DFT results

r2SCAN on r2SCAN+rVV10 geometries gives an O atom (in C6H15O3Si; bonded to C and Si) of reacted Si(OEt)4 (split into C6H15O3Si (on Hf and O) and C2H5O (on Hf)) on pristine (001) facet of m-HfO2 (θ = 0.95 nm⁻²) (remark: the surface is metastable, as it has a lower form; other products may be lower) a Bader atomic charge q(O) in the electronic ground state of -1.39 e, an O Bader charge (core-hole state, incl. hole charge) of -0.79 e and a gain in QTAIM electron population of the adsorbate due to the core hole (exaggerates the charge transfer) of 0.14.

r2SCAN on r2SCAN+rVV10 geometries predicts that a surface O atom (bonded to 2 H and 2 La; donating 2 H bonds to O; 0.3 Å above the adsorbate-free surface's top heavy atom) beside reacted HBr (split into Br (on La) and H (on O)) on hydroxylated h-La2O3(0001) with 10.0 OH nm⁻² (θ = 0.83 nm⁻²) (remark: one of several forms of this termination; the surface is metastable, as it has a lower form; other products may be lower; a little less sure, as it converged slowly) has an O Bader charge (core-hole state, incl. hole charge) of -0.86 e.